Simulation summary

| Formula | System | Method | Remark | Result |
|---|---|---|---|---|
| bare tetragonal SrTiO3(001), TiO2-ended | ordered monolayer of the carboxylic acid C11H5F17O2 (R-COOH → RCOO* + H*, R = 1H,1H,2H,2H-perfluorodecyl, H* on a surface anion) | rev-vdW-DF2 | this kind of calculation missed its lab check | packing density with the lowest energy per molecule among 1.65, 2.2 and 3.3 1.65 molecules/nm² |
| pristine Al(111) | ordered monolayer of the phosphonic acid C8H19O3P (R-PO(OH)2 → RPO3H* + ½ H2, R = octyl) | rev-vdW-DF2 | this kind of calculation missed its lab check | packing density with the lowest energy per molecule among 3.63, 4.15 and 4.84 3.63 molecules/nm² |
| pristine Au(111) | ordered monolayer of the phosphonic acid C11H25O4P (R-PO(OH)2 → RPO3H* + ½ H2, R = 11-hydroxyundecyl) | r2SCAN+rVV10 on rev-vdW-DF2 geometries | this kind of calculation missed its lab check; without the herringbone reconstruction | packing density with the lowest energy per molecule among 3.43, 3.92 and 4.58 4.58 molecules/nm² |
| bare WC(0001), ending in W | ordered monolayer of the carboxylic acid C9H18O2 (R-COOH → RCOO* + ½ H2, R = octyl) | rev-vdW-DF2 | this kind of calculation missed its lab check; at one density or more, a carboxylate has bent over, and binds through its carbon too | packing density with the lowest energy per molecule among 3.9, 4.55 and 5.47 5.47 molecules/nm² |
| bare RuAl(110) | ordered monolayer of the thiol C7H8S (R-SH → RS* + ½ H2, R = benzyl) | r2SCAN+rVV10 on rev-vdW-DF2 geometries | this kind of calculation missed its lab check; r2SCAN+rVV10's magnetism here may be an artefact; at one density or more, a ring has leant over, and binds through its carbons | packing density with the lower energy per molecule (3.19 vs. 3.99) 3.19 molecules/nm² |
| pristine Pt(111) | ordered monolayer of the alcohol C18H38O (R-OH → RO* + ½ H2, R = octadecyl) | optB88-vdW on rev-vdW-DF2 geometries | this kind of calculation missed its lab check | packing density with the lowest energy per molecule among 3.75, 4.28 and 5 3.75 molecules/nm² |
| pristine Ta(110) | ordered monolayer of the amine C6H7N (R-NH2 → RNH2*, R = phenyl) | r2SCAN+rVV10 on rev-vdW-DF2 geometries | this kind of calculation missed its lab check; at one density or more, not every molecule is bonded to the surface; at one density or more, a ring has leant over, and binds through its carbons | packing density with the lowest energy per molecule among 3.72, 4.35 and 5.21 3.72 molecules/nm² |
| bare NiAl(110) | ordered monolayer of the phosphonic acid C7H9O3P (R-PO(OH)2 → RPO3H* + ½ H2, R = benzyl) | r2SCAN+rVV10 on rev-vdW-DF2 geometries | this kind of calculation missed its lab check | packing density with the lower energy per molecule (3.46 vs. 4.33) 3.46 molecules/nm² |
| bare anatase TiO2(101) | ordered monolayer of the carboxylic acid C13H23F3O2 (R-COOH → RCOO* + H*, R = 12,12,12-trifluorododecyl, H* on a surface anion) | r2SCAN+rVV10 on rev-vdW-DF2 geometries | this kind of calculation missed its lab check; at one density or more, protons moved, so the layer isn't quite the equation's product | packing density with the lowest energy per molecule among 2.58, 3.45 and 3.88 2.58 molecules/nm² |
| clean GaN(101̄0) | ordered monolayer of the alcohol C18H38O (R-OH → RO* + H*, R = octadecyl, H* on a surface anion) | optB88-vdW on rev-vdW-DF2 geometries | this kind of calculation missed its lab check | packing density with the lowest energy per molecule among 2.43, 3.04 and 4.06 4.06 molecules/nm² |
| uncoated wurtzite-phase ZnO (101̄0) | ordered monolayer of the phosphonic acid C6H7O3P (R-PO(OH)2 → RPO3H* + H*, R = phenyl, H* on a surface anion) | optB88-vdW on rev-vdW-DF2 geometries | this kind of calculation missed its lab check; at one density or more, protons moved, so the layer isn't quite the equation's product | packing density with the lowest energy per molecule among 2.39, 2.98 and 3.98 2.39 molecules/nm² |
| pristine (1̄11) facet of monoclinic-phase HfO₂ | ordered monolayer of the carboxylic acid C7HF5O2 (R-COOH → RCOO* + H*, R = pentafluorophenyl, H* on a surface anion) | BEEF-vdW on rev-vdW-DF2 geometries | this kind of calculation missed its lab check | packing density with the lower energy per molecule (2.29 vs. 3.44) 2.29 molecules/nm² |